Calculated properties

| formula | space group | case | theory | remark | result |
|---|---|---|---|---|---|
| tetragonal MnN | - | Co$_{\mathrm{Mn}}$, 1 in 16 | DFT-r2SCAN | - | lattice constant a 2.964 Å; lattice constant c 4.141 Å; mean distance from the doped site to its 6 nearest neighbours 2.109 Å; change in volume per atom -1.127 % |
| Br$_{2}$Cl$_{4}$Cs$_{2}$Ir | #139 | Al$_{\mathrm{Ir}}$, 1 in 4 | DFT-PBEsol | - | density of states within about 0.4 eV of the Fermi level 0.687 states/eV per atom; spin polarisation near the Fermi level -26.93 %; net spin moment of the cell 3.968 μB; largest spin moment on one atom 0.666 μB |
| UO2F2 | R-3m | sheet, 2 layers | HISS | - | electron affinity 4.8 eV |
| Na2LiScCl6 | R3 | Cd substituting for Na (site 2 of 2), 1 in 6 | DFT-PBEsol | - | calculated widest gap near the Fermi level 3.093 eV; calculated gap between filled and empty levels 0.208 eV |
| Mo$_{2}$Ni intermetallic | #140 | - | EAM (force field) | - | shear modulus (Hill average) 128.1 GPa; Young's modulus (Hill average) 327.9 GPa; elastic constant C11 418.5 GPa; elastic constant C12 186.6 GPa; elastic constant C13 163.7 GPa; elastic constant C33 375.3 GPa |
| Lu$_{2}$TlF$_{7}$ (lutetium thallium fluoride) | #65 | (100) face, 6.9 Å film | DFT-r2SCAN | - | surface energy 0.5 J/m2 |
| WPt$_{2}$ intermetallic | #63 | - | DFT-r2SCAN | - | lattice constant a 8.317 Å; lattice constant b 4.834 Å; lattice constant c 4.539 Å; density 20.89 g/cm³; mean distance to the nearest neighbour 2.734 Å; shortest distance between two atoms 2.733 Å |
| Ba$_{7}$Ca intermetallic | #225 | Hf$_{\mathrm{Ca}}$, 1 in 4 | MS-PBEl | doubtful: it includes the strain energy of another functional's geometry | substitution energy 3.3 eV |